{"formula": "reduced-density amorphous InGaZnO4 (ρ = 4.75 g cm⁻³)", "case": "Zn atom (bonded to 4 O; 3.75 Å from the defect) at interstitial H (charge -1; as H on metal; nearest metals Ga at 1.7 Å, Zn at 1.7 Å, Zn at 3.4 Å, In at 3.6 Å and Zn at 3.6 Å)", "xc": "HSE06 on r2SCAN geometries", "remark": "such values missed their lab check; a learned potential made the glass; usually not the lowest form at this charge", "quadrupole coupling C_Q of ⁶⁷Zn [MHz]": -28.7}
{"formula": "amorphous In-Zn oxide (In:Zn = 1:2)", "case": "Zn atom (bonded to 4 O at 1.95 to 1.98 Å), defect-free, quenched sample 2", "xc": "r2SCAN with semicore states", "remark": "such values missed their lab check; a learned potential made the glass", "quadrupole coupling C_Q of ⁶⁷Zn [MHz]": 31.3}
{"formula": "amorphous mixed oxide of indium, gallium and zinc in the atomic proportions 1:1:2", "case": "Zn atom (bonded to 4 O; 3.18 Å from the defect) at interstitial H (charge -1; as a hydroxyl; nearest metals Zn at 2.5 Å, In at 2.6 Å, Zn at 2.6 Å, Zn at 2.9 Å and Zn at 3.0 Å)", "xc": "LAK on r2SCAN geometries", "remark": "such values missed their lab check; a learned potential made the glass; it may ionize in a larger cell; metals trap two of the electrons, and in HSE06 such forms are almost never as stable as charge +1; includes a lasting rearrangement of the glass; the sign means little, as η is near 1", "quadrupole coupling C_Q of ⁶⁷Zn [MHz]": -16.0}
{"formula": "amorphous mixed oxide of indium, gallium and zinc in the atomic proportions 1:3:6", "case": "Zn atom (bonded to 4 O at 1.88 to 1.99 Å), pristine, quenched model 1", "xc": "r²SCAN", "remark": "such values missed their lab check; a learned potential made the glass", "quadrupole coupling C_Q of ⁶⁷Zn [MHz]": -17.0, "field-gradient asymmetry η": 0.79}
{"formula": "amorphous GaZnO_x (Ga/Zn = 1/5)", "case": "Zn atom (bonded to 4 O; 3.15 Å from the defect) at interstitial H (charge +1; as a hydroxyl; nearest metals Zn at 2.3 Å, Zn at 2.4 Å, Zn at 2.5 Å, Zn at 2.7 Å and Zn at 2.7 Å)", "xc": "r²SCAN", "remark": "such values missed their lab check; a learned potential made the glass; includes a lasting rearrangement of the glass", "quadrupole coupling C_Q of ⁶⁷Zn [MHz]": 15.5, "field-gradient asymmetry η": 0.07}
{"formula": "amorphous mixed oxide of indium, gallium and zinc in the atomic proportions 3:1:1", "case": "Zn atom (bonded to 4 O; 3.44 Å from the defect) at an O vacancy (charge +2; the missing O was bonded to 2 In and 2 Zn; nearest metals In at 2.0 Å, Zn at 2.3 Å, Zn at 2.3 Å, In at 3.0 Å and Zn at 3.4 Å)", "xc": "HSE06 on r2SCAN geometries", "remark": "such values missed their lab check; a learned potential made the glass; includes a lasting rearrangement of the glass", "quadrupole coupling C_Q of ⁶⁷Zn [MHz]": 16.3}
{"formula": "amorphous In-Zn oxide (In:Zn = 1:1)", "case": "Zn atom (bonded to 4 O; 3.39 Å from the defect) at an O vacancy (charge 0; the missing O was bonded to 3 In and 1 Zn; nearest metals In at 2.0 Å, In at 2.4 Å, Zn at 2.6 Å, In at 2.8 Å and Zn at 3.4 Å)", "xc": "HSE06 on r2SCAN geometries", "remark": "such values missed their lab check; a learned potential made the glass", "quadrupole coupling C_Q of ⁶⁷Zn [MHz]": 50.0}
{"formula": "amorphous InZnO_x (In/Zn = 1/5)", "case": "Zn atom (bonded to 4 O; 2.95 Å from the defect) at an O vacancy holding two H (charge +2; as one H on metal and a hydroxyl; the missing O was bonded to 3 In; nearest metals In at 2.1 Å, In at 2.2 Å, In at 2.9 Å, Zn at 3.5 Å and In at 3.6 Å)", "xc": "HSE06 on r2SCAN geometries", "remark": "such values missed their lab check; a learned potential made the glass", "quadrupole coupling C_Q of ⁶⁷Zn [MHz]": 33.0}
{"formula": "amorphous GaZnO_x (Ga/Zn = 1/2)", "case": "Zn atom (bonded to 4 O at 1.97 to 2.06 Å), pristine, quenched model 2", "xc": "HSE06 on r2SCAN geometries", "remark": "such values missed their lab check; a learned potential made the glass", "quadrupole coupling C_Q of ⁶⁷Zn [MHz]": 17.1}
{"formula": "amorphous In-Ga-Zn oxide (In:Ga:Zn = 2:1:2)", "case": "Zn atom (bonded to 4 O; 3.14 Å from the defect) at an O vacancy holding one H (charge +1; as H on metal; the missing O was bonded to 2 In, 1 Ga and 1 Zn; nearest metals Zn at 1.9 Å, In at 2.2 Å, Ga at 2.4 Å, In at 2.6 Å and Zn at 3.1 Å)", "xc": "HSE06 on r2SCAN geometries", "remark": "such values missed their lab check; a learned potential made the glass", "quadrupole coupling C_Q of ⁶⁷Zn [MHz]": 19.0}
{"formula": "amorphous mixed oxide of indium, gallium and zinc in the atomic proportions 1:1:4", "case": "Zn atom (bonded to 4 O; 3.97 Å from the defect) at interstitial H (charge +1; as a hydroxyl; nearest metals Zn at 2.3 Å, Zn at 2.4 Å, Zn at 2.5 Å, Zn at 2.6 Å and In at 2.7 Å)", "xc": "r²SCAN", "remark": "such values missed their lab check; a learned potential made the glass", "quadrupole coupling C_Q of ⁶⁷Zn [MHz]": 16.3, "field-gradient asymmetry η": 0.50}
{"formula": "amorphous mixed oxide of indium, gallium and zinc in the atomic proportions 5:1:6", "case": "Zn atom (bonded to 4 O; 3.66 Å from the defect) at an O vacancy holding one H (charge -1; as H on metal; the missing O was bonded to 3 In; nearest metals In at 1.9 Å, In at 2.2 Å, In at 2.4 Å, In at 2.5 Å and Ga at 3.6 Å)", "xc": "r²SCAN", "remark": "such values missed their lab check; a learned potential made the glass; it may ionize in a larger cell; metals trap two of the electrons, and in HSE06 such forms are almost never as stable as charge +1; includes a lasting rearrangement of the glass", "quadrupole coupling C_Q of ⁶⁷Zn [MHz]": 14.5, "field-gradient asymmetry η": 0.86}